Simulation summary

orthorhombic Na2CuP (space group No. 63)
functional: HSE06
computed least direct gap: 1.49 eV

Pb4SnTe5 (space group R-3m)
functional: r²SCAN+rVV10
density: 7.81 g/cm³
energy above competing phases: 3 meV/atom
cohesive energy: 3.29 eV/atom

Ruddlesden-Popper Sr2TiO4 (space group I4/mmm)
functional: an optimally tuned hybrid (PBE-based, with a spin-orbit correction)
computed excess of the least direct gap over the band gap, by the optimally tuned hybrid: 0.15 eV

orthorhombic Mg2GaPN4 (space group No. 31)
functional: r2SCAN
electronic permittivity by r2SCAN: 4.36